First-principles data

Task: estimate the hybrid DFT (HSE06) result for Sr2HfTe4 [Pbam, orthorhombic].
Answer: average volume per atom 35.0 Å³/atom

Task: estimate the optB88-vdW result for Sn4PtS8Se2 [Cm].
Answer: average volume per atom 23.7 Å³/atom

Q: What does PET-OMAD-S (machine-learned potential) give for Nb3TaC3 [Cmcm]?
A: The average volume per atom is 12.3 Å³/atom.

Q: What does DFT-PBEsol give for Na4BaAs2 [R-3m]?
A: The average volume per atom is 26.5 Å³/atom.